DFT results

clean TiN(100), reaction RuO4 → RuO4* (between the inhibitors) at a full inhibitor layer of benzotriazole (bound by benzotriazole → C6H4N3* + ½ H2; 5.0 per nm²), slab cell with a surface area of 1.78 nm² | optB88-vdW//r2SCAN+rVV10 (remark: not checked against measurements; the adsorbed precursor is ionized, so this holds only at about one per cell; the top may be a constrained point on the way into the layer) | transition-state energy relative to the adsorbed state: 3.19 eV
GaAs(110) with adsorbed OH (one per top Ga) and H (one per top As), reaction O-H* + MoO2Cl2 → O-MoO2Cl* + HCl (first ligand exchange), lateral cell area of 1.35 nm² | r2SCAN+rVV10 (remark: this method missed its lab check on barriers) | forward reaction barrier from the adsorbed state: 0.67 eV | transition state energy with respect to the isolated reactants: -0.62 eV | activation energy of the reverse reaction starting from the adsorbed products: 0.07 eV | overall kinetic barrier for reaction and desorption (largest cumulative climb between any state and a later one): 0.85 eV
OH- and NH-terminated β-Si$_{3}$N$_{4}$(0001) (6.0 OH/nm², 6.0 NH/nm²), reaction O-H* + Ru(tmm)(CO)3 → O-Ru(CO)3(tmm·H)* (Ru(tmm)(CO)3 = tricarbonyl(trimethylenemethane)ruthenium), slab cell with a surface area of 1.50 nm² | r2SCAN+rVV10 (remark: this method missed its lab check on barriers; a lower path may exist; the slab has a lower form) | transition-state energy relative to the adsorbed state: 1.50 eV | TS energy relative to separated reactants: 0.84 eV
H-covered Si$_{0.5}$Ge$_{0.5}$(100) surface (2×1, 1 H on each dimer atom), etch step (*Si)2Ge(OH)2 + H2O(g) → (*Si)Ge(OH)3 + *SiH (H2O breaking the Ge-Si back bond; once the site has reacted with 1 H2O), reacting Ge: initial d(Ge-O) = 1.79, 1.80 Å, d(Ge-Si) = 2.40, 2.41 Å, 2.41 Å bond broken, 1.22 nm² supercell | HSE06-D3(BJ)//r2SCAN+rVV10 (remark: r2SCAN+rVV10 missed its lab check on barriers; one random arrangement of the alloy) | ΔE‡ relative to the adsorbed reactants: 1.70 eV | barrier height relative to the separated reactants: 1.23 eV | backward barrier: 1.13 eV
bare Ge(100), with buckled dimers (p(2×2)), etch step (*Ge)2(*GeF)GeF → (*Ge)2GeF2 + *Ge (F moving from its neighbour; once the site has reacted with 1 F2), 1.28 nm² cell | rev-vdW-DF2//r2SCAN+rVV10 (remark: r2SCAN+rVV10 missed its lab check on barriers) | activation energy barrier: 1.23 eV | barrier height for the reverse reaction: 0.24 eV
bare Cu(111) surface, reaction BCl3 → BCl2* + Cl* (dissociative adsorption), lateral cell area of 0.88 nm² | r2SCAN+rVV10 (remark: this method missed its lab check on barriers) | forward reaction barrier from the adsorbed state: 0.16 eV | transition state energy with respect to the isolated reactants: -0.58 eV | reverse activation barrier E$_{a}$(rev): 0.44 eV | energetic span of the reaction path (largest rise from any state to a later one): 0.16 eV
bare Ru(0001), reaction C5H7O2* + NH3 → Hacac + NH2* at a full inhibitor layer of acetylacetone (enol) (bound by Hacac → C5H7O2* + ½ H2; 2.5 per nm²), 1.57 nm² cell | optB88-vdW//r2SCAN+rVV10 (remark: r2SCAN+rVV10 missed its lab check on layers' densities and losses; a higher saddle may lie on the way) | transition-state energy relative to the adsorbed state: 1.25 eV | TS energy relative to separated reactants: 0.63 eV
amorphous SiO2 with 4.1 F per nm², etch step (*O)SiF3 + ClF3(g) → *OClF2 + SiF4(g) (ClF3 breaking the last Si-O back bond; once the site has reacted with 1 HF), at the Si that starts bonded to F at 1.56, F at 1.57, F at 1.57 and O at 1.61 Å, whose 1.61 Å bond breaks, 1.45 nm² cell | HSE06-D3(BJ)//r2SCAN+rVV10 with a ωB97M-V cluster correction (remark: r2SCAN+rVV10 missed its lab check on barriers; a lower path may exist; one patch of a glass that a learned potential made; one site of one small amorphous model; the surface is metastable, as it has a lower form) | ΔE‡ relative to the adsorbed reactants: 0.62 eV | barrier height relative to the separated reactants: 0.43 eV | overall barrier height (greatest energy of any state above any preceding one, desorption steps included): 0.62 eV
H-covered AlN(0001)-2×2 with N adatoms, reaction NH2(g) + H* → NH3(g) (abstraction by a radical) at a surface N adatom, 1.00 nm² cell | HSE06-D3(BJ)//r2SCAN+rVV10 (remark: r2SCAN+rVV10 missed its lab check on barriers; no saddle was found; the barrier may be largely the molecule's release from another site; the surface has already gained unpaired spins) | forward reaction barrier from the adsorbed state: 2.25 eV
stepped 4H-SiC(0001) surface with bilayer steps, H-terminated except at the reaction site, reaction SiF4(g) → SiF3* + F* (dissociative adsorption; SiF3 goes to the C atom and F to the Si atom) at an atom of a step's edge and a top atom bonded to it (bare C and bare Si), lateral cell area of 2.62 nm² | rev-vdW-DF2//r2SCAN+rVV10 (remark: r2SCAN+rVV10 missed its lab check on barriers) | forward reaction barrier from the adsorbed state: 0.12 eV | transition state energy with respect to the isolated reactants: -0.16 eV | reverse activation barrier E$_{a}$(rev): 2.25 eV | energetic span of the reaction path (largest rise from any state to a later one): 0.12 eV
clean InN (10$\bar{1}$0) facet, reaction Ga(CH3)3(g) → Ga(CH3)2* + CH3* (dissociative adsorption; Ga(CH3)2 goes to the N atom and CH3 to the In atom) at two bonded surface atoms (bare In and bare N), lateral cell area of 1.61 nm² | HSE06-D3(BJ)//r2SCAN+rVV10 (remark: r2SCAN+rVV10 missed its lab check on barriers) | forward reaction barrier from the adsorbed state: 0.06 eV | transition state energy with respect to the isolated reactants: -1.97 eV | reverse activation barrier E$_{a}$(rev): 0.77 eV
amorphous TiO$_{2}$ surface with an OH density of 4.1 nm⁻², reaction Si(nPr)(OMe)3 → Si(nPr)(OMe)2* + OMe* (Si(nPr)(OMe)3 = trimethoxy(propyl)silane), slab cell with a surface area of 1.46 nm² | ωB97M-V//r2SCAN+rVV10 (remark: r2SCAN+rVV10 missed its lab check on barriers; one patch of a glass that a learned potential made) | transition-state energy relative to the adsorbed state: 0.25 eV | TS energy relative to separated reactants: -1.18 eV
hydroxylated β-Ga$_{2}$O$_{3}$(010) surface (5.8 terminal OH nm⁻², 5.8 bridging OH nm⁻²), reaction O-H* + O-GaEt2* → (O)2GaEt* + C2H6 (later ligand exchange; following O-H* + GaEt3 → O-GaEt2* + C2H6; the grafted Ga is bonded to one O and one OH of the surface), lateral cell area of 1.37 nm² | HSE06-D3(BJ)//r2SCAN+rVV10 (remark: r2SCAN+rVV10 missed its lab check on barriers) | barrier height: 0.72 eV | activation energy of the reverse reaction starting from the adsorbed products: 1.30 eV
a-Al$_{2}$O$_{3}$ with 7.2 F/nm², ligand transfer F* + Sn(acac)2 → acac* + SnF(acac), which hands acac to a top Al atom (originally bonded to 2 O and 2 F), A = 1.11 nm² per surface cell | HSE06-D3(BJ)//r2SCAN+rVV10 (remark: r2SCAN+rVV10 missed its lab check on barriers; a higher saddle may lie on the way; one patch of a glass that a learned potential made; the surface is metastable, as it has a lower form) | intrinsic barrier from the adsorbed state: 0.78 eV | TS energy relative to separated reactants: -1.45 eV | E$_{a}$,rev (from the adsorbed products): 0.83 eV | overall barrier height with desorption, max(E$_{j}$ − E$_{i}$) for state j after state i: 1.44 eV
F-covered NiAl(110) (1.1 F/nm² on the terrace), etch step *Al + *F → AlF(g) (the Al is an adatom, and takes F from the terrace), A = 0.92 nm² per surface cell | rev-vdW-DF2//r2SCAN+rVV10 (remark: not checked against measurements; another form of the site takes a further ligand with no barrier) | activation energy barrier: 0.03 eV | E$_{a}$,rev (from the adsorbed products): 1.31 eV | overall barrier height with desorption, max(E$_{j}$ − E$_{i}$) for state j after state i: 2.14 eV
chlorinated monoclinic HfO$_{2}$($\bar{1}$11) holding 2.3 terminal Cl atoms and 6.9 bridging Cl atoms per nm², etch step *HfCl3 + HCl(g) → *HfCl3-Cl + H (on 1 O) (HCl splitting its H-Cl bond), A = 1.31 nm² per surface cell | ωB97M-V//r2SCAN+rVV10 (remark: not checked against measurements; includes the strain of a crowded layer) | intrinsic barrier from the adsorbed state: 1.61 eV | TS energy relative to separated reactants: 1.34 eV | barrier height for the reverse reaction: 0.33 eV | effective barrier, defined as the largest rise from any state to a later state: 1.61 eV
OH-covered Cu$_{2}$O(100) (5.6 bridging OH per nm²), a model for native Cu oxide, reaction O-H* + Hf(OiPr)4 → O-Hf(OiPr)3* + iPrOH (Hf(OiPr)4 = tetraisopropoxohafnium), slab cell with a surface area of 1.43 nm² | rev-vdW-DF2//r2SCAN+rVV10 (remark: r2SCAN+rVV10 missed its lab check on barriers; crowded by its periodic images; includes a rearrangement of the surface) | transition-state energy relative to the adsorbed state: 0.10 eV
Si(100)-(2×1) passivated with one H per dimer atom (two per dimer), etch step (*O)(*Si)(*SiH)SiF + HF(g) + H2O(g) → (*O)(*Si)SiF2 + *SiH2 + H2O(g) (HF breaking the Si-Si dimer bond, with H2O as the proton's relay; O inserted in one of its back bonds), A = 1.18 nm² per surface cell | RPBE//r2SCAN+rVV10 (remark: r2SCAN+rVV10 missed its lab check on barriers) | intrinsic barrier from the adsorbed state: 1.24 eV | TS energy relative to separated reactants: 0.96 eV | E$_{a}$,rev (from the adsorbed products): 2.21 eV
bare TiO$_{2}$-terminated tetragonal SrTiO$_{3}$(001), etch step HBr(g) → Br (on 1 Ti) + H (on 1 O) (HBr splitting its H-Br bond, starting over Ti and O), A = 1.21 nm² per surface cell | r2SCAN+rVV10 (remark: not checked against measurements; no saddle was found) | activation energy from the initial state: 0.00 eV
bare W(110), reaction Hf(OtBu)4 → C16H35HfO4* + H* (by C-H scission; Hf(OtBu)4 = tetrakis(tert-butoxo)hafnium), 1.48 nm² cell | rev-vdW-DF2//r2SCAN+rVV10 (remark: r2SCAN+rVV10 missed its lab check on barriers) | transition-state energy relative to the adsorbed state: 0.46 eV | TS energy relative to separated reactants: -2.23 eV
low-k organosilicate glass (SiCOH) with a 1:3 CH3:Si ratio (Si$_{30}$C$_{10}$O$_{55}$H$_{30}$ supercell), reaction Si-O + NH3 → Si-NH2 + H-O of one molecule with one Si-O bond, for cleavage of one 1.62 Å bond selected for a low transition-state energy, where the attacked Si has 4 O neighbors and the departing O has 2 Si neighbors, with an Si–O–Si angle of 122° | PBE0-D3(BJ) on r2SCAN+rVV10 geometries (remark: barely checked against measurements; the glass is a bond-switching model; probably about 0.2 eV too low, to judge by coupled cluster on molecules; the starting state may be no true minimum) | reaction barrier measured from the molecule's most stable state beside the bond: 1.16 eV
amorphous Al2SiO5, reaction Al-O + H2O → Al-OH + H-O of one molecule with one Al-O bond, at one 1.87 Å bond picked as typical, with the attacked Al bonded to 5 O, and the leaving O to 4 Al at angles of 84°, 123° and 138° to the bond | r2SCAN on r2SCAN+rVV10 geometries (remark: barely checked against measurements; a learned potential made the glass; other bonds change too; probably about 0.2 eV too low, to judge by coupled cluster on molecules; the search is unsure in glasses with a metal; the highest of 2 saddles; includes the molecule's move from another atom, where it may react more easily) | reaction barrier measured from the molecule's most stable state beside the bond: 2.19 eV
amorphous WO$_{3}$ slab with a surface OH density of 4.1 per nm², modeling the native oxide on tungsten, reaction Hf(MeCp)2Me2 → Hf(MeCp)2Me* + Me* (Hf(MeCp)2Me2 = dimethylbis(methylcyclopentadienyl)hafnium), slab cell with a surface area of 1.46 nm² | HSE06-D3(BJ)//r2SCAN+rVV10 (remark: r2SCAN+rVV10 missed its lab check on barriers; one patch of a glass that a learned potential made) | transition-state energy relative to the adsorbed state: 0.79 eV | TS energy relative to separated reactants: -0.16 eV
amorphous Ta$_{2}$O$_{5}$ surface with an OH density of 4.7 nm⁻², reaction C4H9S* → C4H8 + S* + H* at a full inhibitor layer of butanethiol (bound by BuSH + OH* → C4H9S* + H2O; 3.1 per nm²), slab cell with a surface area of 1.27 nm² | HSE06-D3(BJ)//r2SCAN+rVV10 (remark: r2SCAN+rVV10 missed its lab check on layers' densities and losses; one patch of a glass that a learned potential made; the slab has a lower form) | activation energy E$_{a}$: 2.09 eV | ΔE$_{rxn}$ to the adsorbed products: 1.46 eV | E$_{rxn}$, separated final state: 2.01 eV | product desorption energy: 0.55 eV
bare Mo(110) surface, reaction C4H10O3P* → C4H10O2P* + O* at a full inhibitor layer of butylphosphonic acid (bound by BuPO3H2 → PC4H10O3* + ½ H2; 5.9 per nm²), slab cell with a surface area of 1.54 nm² | RPBE//r2SCAN+rVV10 (remark: r2SCAN+rVV10 missed its lab check on layers' densities and losses; a structure isn't fully relaxed; other bonds change too) | activation energy E$_{a}$: 1.45 eV
clean InAs(110), reaction P (adatom) + As (top layer) → P (top layer) + As (adatom) (an adatom's exchange into the top layer), 1.57 nm² cell | r2SCAN+rVV10 (remark: not checked against measurements; a lower path may exist) | barrier height: 0.53 eV | reverse activation barrier E$_{a}$(rev): 0.53 eV | energetic span of the reaction path (largest rise from any state to a later one): 0.53 eV